Simulation summary

We ran r2SCAN on HSE06 geometries on Zr on Al's site in wurtzite AlN [P63mc] (charge 0, spin 1/2, about Cs symmetry, nucleus: Al with 4 N at 1.87 to 1.91 Å, 3.3 Å from the atom with the most spin) and found that its ²⁷Al nuclear quadrupole coupling constant (NQCC) is -2.93 MHz and its net spin within the atom's Voronoi cell is 0.012 electrons.